First-principles data

Compound, Symmetry, System, Theory, Remark, Result
Sc3Ag4Ge2, P31m, "neutral N interstitial, 27-atom cell, from the pure elements", HSE, doubtful: it includes the strain energy of another functional's geometry, formation energy -0.3 eV
orthorhombic MgCd2S3 (100) surface, "Cmc21, no. 36", 6.1 Å film, HSE, -, electron affinity 3.4 eV
rhombohedral La4Ti3O12, "R-3, no. 148", "Bi on the Ti site (site 2 of 2), 1 in 6", r2SCAN+D3(BJ), -, substitution energy 8.6 eV
tetragonal Hg2ZnTe3 (100) surface, "I-4m2, no. 119", 4.5 Å film, HSE, -, mean distance to the nearest neighbour 2.675 Å; distance between the film's outermost nuclei 2.829 Å; shortest distance between two atoms 2.582 Å
AuCu3-type UIr3 (111) surface, -, 11.6 Å film, LDA+SOC, -, work function 4.6 eV
Sn5Ge9, Cm, -, HSE, -, density of states within about 0.4 eV of the Fermi level 0.039 states/eV per atom
monoclinic Cs2Tl3Cl5, "C2/m, no. 12", -, r²SCAN, doubtful, hole mass (harmonic mean over directions) 2.234 m_e
monoclinic ordered Hf0.5Ti0.5Te2, "P2/m, no. 10", -, optB88-vdW, -, density of states within about 0.2 eV of the Fermi level 0.376 states/eV per atom; shear modulus (Hill average) 18.44 GPa; Young's modulus (Hill average) 45.82 GPa; Poisson's ratio (Hill average) 0.242
Sc3PdO, Cmcm, "(110) surface, 6.4 Å film", r²SCAN, -, work function 2.8 eV
hexagonal Ni2AuIn (10-10) surface, "P6mm, no. 183", 5.8 Å film, HSE, -, calculated band gap 0.0 eV
tetragonal MgBi2O6, "P42/mnm, no. 136", "N on the O site (site 1 of 2), 1 in 24", LDA, -, net spin moment of the cell 0.938 μB; largest spin moment on one atom 1.022 μB
orthorhombic PtZn3, "Pmmn, no. 59", -, r²SCAN, -, calculated band gap 0.0 eV
tetragonal SrCa2Au, "P4mm, no. 99", "neutral antisite Sr on the Ca sublattice (next to 4 Au, 8 Ca and 1 Sr), 32-atom cell", HSE, -, density of states within about 0.4 eV of the Fermi level 0.715 states/eV per atom
B2 PdCu, "Pm-3m, no. 221", -, HSE, "doubtful: the average over energy may be far from the value at the Fermi level itself, and can even change the other way", density of states within about 0.4 eV of the Fermi level 0.327 states/eV per atom
chalcopyrite MgGeP2, -, "As on the Ge site, 1 in 8", HSE, doubtful: it includes the strain energy of another functional's geometry, substitution energy 1.6 eV
tetragonal Pt5Ni4Cu, "P4/mmm, no. 123", -, MACE-MPA-0 (machine-learned potential), without LO-TO splitting, highest zone-center phonon frequency 229 cm-1
rhombohedral Sc2BiSe, "R-3m, no. 166", "Ta on the Sc site, 1 in 14", r²SCAN, -, substitution energy 3.3 eV
orthorhombic Pd6CuZn2 (100) surface, "Fmmm, no. 69", 4.0 Å film, r²SCAN, -, surface energy 1.7 J/m2
hexagonal CaCuSb (11-20) surface, "P63/mmc, no. 194", 4.4 Å film, GGA-PBEsol, -, surface energy 0.9 J/m2
trigonal CsRb3KNaAs2, "P3m1, no. 156", -, MS1, doubtful: it includes the strain energy of another functional's geometry, energy of mixing from Rb4KNaAs2 and Cs4KNaAs2 in the P-6m2 structure 2.797 meV/atom
PtCuAl6, P4/mmm, "Ga substituting for Al (site 1 of 3), 1 in 24", MACE-MPA-0 (machine-learned potential), -, substitution energy 0.1 eV
orthorhombic RhCo2Ni3Al6, "Amm2, no. 38", "Pd on the Co site (site 2 of 2), 1 in 4", HSE, doubtful, net spin moment of the cell 5.544 μB
orthorhombic TcP3 (010) surface, "Pnma, no. 62", 6.1 Å film, GGA-PBEsol, -, work function 4.8 eV
tetragonal FeZn2 (001) surface, "I41/amd, no. 141", 21.8 Å film, r²SCAN, -, surface energy 1.9 J/m2